Calculations on Bi2SbTe [R-3m] with MACE-MPA-0 (machine-learned potential) yield a formation energy of -0.08 eV per atom.